When WPt3 (I4/mmm) (-2.25% biaxial strain in the (001) plane) is calculated with EAM (force field), the energy relative to the unstrained cell is 5.725 meV/atom and the mean in-plane stress, positive in tension is -2.709 GPa.